[LDA] RhAs in P63/mmc: calculated band gap E_g = 0.00 eV [measured: RhAs (B31, Pnma): band gap = 0 eV (a metal, no gap)]
[vdW-DF-cx] rhombohedral Fe3Ni in R-3m: enthalpy of formation = 0.02 eV atom⁻¹
[SevenNet-l3i5 (machine-learned potential)] Sr2Li2TiSe5 in C2/m: enthalpy of formation = -1.49 eV atom⁻¹
[WC] tetragonal GeIn2Te4 in I-4: harmonic mean of the directional hole effective masses = 0.569 m_0
[LDA] Fe3Pt4In in Pmmm (remark: without LO-TO splitting): highest Γ-point phonon frequency = 237 cm^-1
[PBEsol] YCr2Si2 in I4/mmm, -1% biaxial strain in the (001) plane: lattice parameter along the a axis = 3.821 Å, lattice parameter c = 10.62 Å, mass density = 5.334 g/cm^3, mean nearest-neighbour distance = 2.507 Å, d_min(Cr–first shell) = 2.393 Å, longest Cr–neighbour distance in the first coordination sphere = 2.393 Å
[PBEsol] tetragonal Ni2CuSn in P4/mmm: DOS near E_F (about ±0.2 eV) = 0.553 states/eV per atom, Fermi-surface average of v_F = 4.606 10⁵ m/s, energy difference ΔE with respect to the Fm-3m phase = 20.64 meV per atom
[HSE12] triclinic HfNbTaTiC4 in P-1, -2.4% equibiaxial strain in (100), other strain components zero: calculated band gap E_g = 0.00 eV
[PBEsol] tetragonal TaPt6Pb in P4/mmm: enthalpy of formation = -0.40 eV atom⁻¹
[HSE06] tetragonal TaAg in P4/mmm: DOS near E_F (about ±0.2 eV) = 0.571 states/eV per atom, Fermi-surface average of v_F = 7.596 10⁵ m/s
[PET-MAD-S 1.6 (machine-learned potential)] tetragonal HgPb3S2SeTe in I4mm (remark: without LO-TO splitting): highest Γ-point phonon frequency = 237 cm^-1
[rVV10] triclinic C10H10I2CdN6O2 in P-1: enthalpy of formation = -0.28 eV atom⁻¹
[r2SCAN] ScHfN in P-6m2: enthalpy of formation = -1.39 eV atom⁻¹
[HSE06] rhombohedral IrPd2AgO6 in R3, in the IrNi2AgO6 lattice: calculated band gap E_g = 0.00 eV
[HSE06+D3] HfZrTiSe6 in Cm, +2% uniaxial strain along [100]: lattice parameter along the a axis = 19.51 Å, lattice parameter b = 3.680 Å, lattice parameter c = 6.226 Å, mass density = 5.880 g/cm^3, mean nearest-neighbour distance = 2.612 Å, d_min(Zr–first shell) = 2.668 Å
[r2SCAN] orthorhombic RuCrSb2 in Pmc2_1, parallel spin alignment: DOS near E_F (about ±0.4 eV) = 0.375 states/eV per atom, spin polarisation near the Fermi level = -9.83 %, highest spin magnetic moment among all atomic sites = 3.365 Bohr magnetons
[HSE06] hexagonal SrHOBr in P6_3mc: electron band mass = 0.35 m_0
[rev-vdW-DF2] hexagonal LaNiAl in P-6m2: DOS near E_F (about ±0.2 eV) = 0.948 states/eV per atom, Fermi-surface average of v_F = 3.589 10⁵ m/s
[r2SCAN] monoclinic Ti3Co2PdSi3 in Cm: average distance from the Pd site to its 8 nearest neighbors = 2.591 Å
[AK13] triclinic C6H6In2F2O4 in P-1: electron band mass = 1.57 m_0
[r2SCAN] monoclinic ZrW2VC4 in C2/m: mass density = 10.81 g/cm^3
[WC] CrGeAl2 in I4/mmm: calculated band gap E_g = 0.00 eV
[HSE06] tetragonal AgAlGeS4 in I-4, ε_[001] = -2%, uniaxial: calculated lowest direct band-gap energy E_dir = 3.470 eV, harmonic mean of the directional hole effective masses = 1.167 m_0, median ħω of optical transitions = 6.918 eV
[PBEsol] cubic U3ReO12 in Im-3m, +0.75% isotropic strain within the (110) plane: volume per atom = 16.7 A^3/atom